First-principles data

When orthorhombic NaLaAl₂Ge₂ [Pmm2, No. 25] is calculated with PBE, the formation energy per atom is -0.35 eV atom⁻¹.
We ran GW (G₀W₀@PBE) on 4H-carborundum (+1% axial strain along [0001] at fixed cross-section) and found that its calculated direct band gap is 4.284 eV. In experiments on unstrained SiC (3C, F-43m), the smallest direct gap is 6.0 eV (298 K).